First-principles data

DFT-r2SCAN predicts that Mo at the vanadium position in Ag1 O7 Sc1 V2 (C2, monoclinic) (1 of 6 replaced) has a computed width of the largest electronic gap close to EF of 1.641 eV and a computed energy separation between the highest filled and lowest empty states of 0.298 eV.